Simulation summary

Formula	Symmetry	System	Method	Remark	Surface energy [J/m²]
hexagonal NiScMg	P-62m, no. 189	(10-10) face, 12.1 Å slab	LDA	doubtful: it includes the strain energy of another functional's geometry	1.32
orthorhombic TlRbCsSb	Imm2, no. 44	(010) face, 12.4 Å slab	PBEsol	-	0.19
orthorhombic Zn2Cd3Se2Te3	Imm2, no. 44	(100) face, 4.3 Å slab	PET-OMat-S (machine-learned potential)	-	0.16
trigonal CuPd2Mg6	P-3m1, no. 164	(11-20) face, 9.1 Å slab	vdW-DF3-opt2	doubtful: it includes the strain energy of another functional's geometry	0.94
theta-Ga2Cu	P4/mmm, no. 123	(001) face, 5.8 Å slab	r2SCAN	-	1.04
hexagonal In3Pt2Ca3	P-62m, no. 189	(10-10) face, 19.1 Å slab	vdW-DF-cx	doubtful: it includes the strain energy of another functional's geometry	1.08
WN2	P6422	(11-20) surface, 6.8 Å film	HISS+SOC	doubtful: it includes the strain energy of another functional's geometry	2.95
tetragonal InZnAg2	I4/mmm, no. 139	(100) face, 8.3 Å slab	PBEsol	-	0.91
orthorhombic CsIO3 (caesium iodate)	Pmn21, no. 31	(100) face, 13.1 Å slab	PBEsol	-	0.23
trigonal RhKSe2	P-3m1, no. 164	(10-10) face, 16.5 Å slab	HISS+SOC	doubtful: it includes the strain energy of another functional's geometry	0.50
L12 Rh3Ta	Pm-3m, no. 221	(111) face, 8.9 Å slab	HSE06	doubtful: it includes the strain energy of another functional's geometry	2.71
rhombohedral BiLa2S	R-3m, no. 166	(11-20) face, 10.9 Å slab	HSE06	doubtful: it includes the strain energy of another functional's geometry	0.84
Hg2ZnTe3	P3m1	(11-20) surface, 6.7 Å film	LDA	doubtful: it includes the strain energy of another functional's geometry	0.29
UMn4P2	P42/mnm	(100) surface, 7.0 Å film	PET-OMat-S (machine-learned potential)	-	2.29
full-Heusler AlAu2Sc	-	(110) face, 4.6 Å slab	HSE06	doubtful: it includes the strain energy of another functional's geometry	1.16
monoclinic RuZr5	C2/m, no. 12	(100) face, 20.5 Å slab	HSE06	doubtful: it includes the strain energy of another functional's geometry	1.62
hexagonal AuYSi	P-6m2, no. 187	(11-20) face, 4.3 Å slab	r2SCAN	-	1.50
tetragonal Al4Ta2Zr	I4/mmm, no. 139	(101) face, 12.6 Å slab	r2SCAN+SOC	-	2.05
TiNb2Si6	C222	(001) surface, 13.1 Å film	r2SCAN	-	2.36
hexagonal PdY2As2	P63mc, no. 186	(10-10) face, 11.0 Å slab	r2SCAN+D3(BJ)	-	1.82
VNbO4	Cmm2	(100) surface, 13.1 Å film	PBEsol	-	0.69
tetragonal RuCs2O2Cl4	I4/mmm, no. 139	(100) face, 7.2 Å slab	PET-MAD-S 1.6 (machine-learned potential)	-	0.12
tetragonal RuVNb4	P4/mmm, no. 123	(110) face, 11.2 Å slab	HSE06	doubtful: it includes the strain energy of another functional's geometry	2.59
hexagonal GaNi2Ca	P63/mmc, no. 194	(10-10) face, 10.6 Å slab	HSE06	doubtful: it includes the strain energy of another functional's geometry	1.54